Calculated properties

Crystal; Symmetry; Case; Method; Remark; Surface energy σ [J m-2]; observed
Li2Pt3B (001); P4332; 5.1 Å slab; DFT (PBEsol); -; 1.73; -
ZrAgZnC2 (100); I-4m2; 4.1 Å slab; PET-OMAD-S (machine-learned potential); -; 1.00; -
α-Na2MgPb (10-10); -; 4.5 Å slab; TPSS; doubtful: it includes the strain energy of another functional's geometry; 0.44; -
TiNiSi2 (100); Pmn21; 3.8 Å slab; DFT (PBEsol); -; 1.70; -
face-centered cubic Li (110); -; 10.7 Å slab; DFT (PBEsol); -; 0.55; -
La3Mg (111); Pm-3m; 5.8 Å slab; optB88-vdW; doubtful: it includes the strain energy of another functional's geometry; 0.96; -
LiAg2; P-3m1; (0001) surface, 20.4 Å film; DFT (PBE); -; 0.55; -
TiWGe (10-10); P-62m; 18.2 Å slab; DFT (PBEsol); -; 2.35; -
BAlN2 (100); Pmn21; 9.9 Å slab; DFT (PBE); doubtful: it includes the strain energy of another functional's geometry; 0.71; -
SiO2 (110); C2221; 13.0 Å slab; DFT (PBE); doubtful: it includes the strain energy of another functional's geometry; 1.81; SiO2 (amorphous): mean surface energy = 0.259 J/m² (296 K, heat of solution)
B20 RuGe (001); P213; 12.2 Å slab; rev-vdW-DF2; -; 1.88; -
BaSi (001); Cmcm; 10.2 Å slab; DFT (PBEsol); -; 0.65; -
HfZr2N3 (010); Immm; 9.1 Å slab; MACE-MPA-0 (machine-learned potential); -; 1.40; -
Mg2SSe (11-20); R-3m; 9.4 Å slab; DFT (PBEsol); -; 0.93; -
Hf3C2N (110); I4/mmm; 6.9 Å slab; PET-OMat-S (machine-learned potential); -; 1.57; -
Mo6C5; C2/m; (110) surface, 4.4 Å film; DFT (PBEsol); -; 2.52; -
Cu2O (111); Pn-3m; 10.0 Å slab; PET-OMat-S+D3(BJ) (machine-learned potential); -; 1.20; -
hexagonal Y2O3 (11-20); P-3m1; 5.5 Å slab; DFT (PBEsol); -; 1.63; Y2O3 (cubic, Ia-3): mean surface energy = 1.66 J/m² (surface enthalpy)
WTiN2; P-3m1; (10-10) surface, 7.3 Å film; PET-OMat-S (machine-learned potential); -; 1.65; -
Ti2CN; P4/mmm; (110) surface, 8.5 Å film; DFT-LDA; doubtful: it includes the strain energy of another functional's geometry; 1.82; -
SnGeSeTe (11-20); R3m; 6.3 Å slab; PET-OMAD-S (machine-learned potential); -; 0.49; -
SrCaPCl (110); P4/mmm; 12.1 Å slab; rSCAN; doubtful: it includes the strain energy of another functional's geometry; 0.33; -
Au3Mg2 (0001); P-3m1; 5.6 Å slab; CHGNet 0.3.0 (machine-learned potential); -; 0.16; -
MnNiTe2 (10-10); P-3m1; 3.5 Å slab; DFT (PBE); -; 0.40; -